formula & system & theory & remark & result \\
\hline
interstitial Ti in amorphous Ta$_{75}$Si$_{25}$ & geometry-optimized from the largest cavities, site average & DFT (r2SCAN) & this method missed its lab check; a learned potential made the glass; single hops understate the barrier to diffusion & lowest single-hop migration barrier 1.21 eV; E$_{sol}$ at the TS of the minimum-barrier hop (vs. bulk Ti) 2.28 eV \\
Cl segregant at the Ta-terminated Rh(111)/WC-type TaN(0001) coincidence interface & 1 solute per 1.00 nm², 16:13 surface unit cell match, twist angle 13.9°, TaN strain 1.5% and 1.5% & DFT-PBEsol & not checked against measurements; an idealized interface, with no sites tried inside the TaN & minimum segregation energy over all sites, relative to a substitutional site in bulk Rh (negative if bound) -0.58 eV \\
Cu(111) with an adatom & reaction Cu* + 2 HCl(g) + 2 NH3(g) → CuCl2(NH3)2(g) + H2(g) at the added Cu atom (originally bonded to 3 Cu), cell area 1.37 nm² & r2SCAN+rVV10 & not checked against measurements & overall reaction energy, normalised to the number of atoms removed -1.86 eV \\
wurtzite-type Al$_{0.75}$Sc$_{0.25}$N(0001) capacitor with N-terminated TaN(111) electrodes at zero bias & thickness 8 cation layers, zigzag-chain ordering of the minority cation, B1-TaN strained to the film's in-plane lattice, single domain, abrupt interfaces, P pointing from the first layer to the last & r2SCAN+rVV10 & not checked against measurements; an electrode reconstructed & local density of states at the Fermi energy in cation plane 7 0.00065 per eV per cation; local density of states at the Fermi energy in cation plane 8 0.0047 per eV per cation \\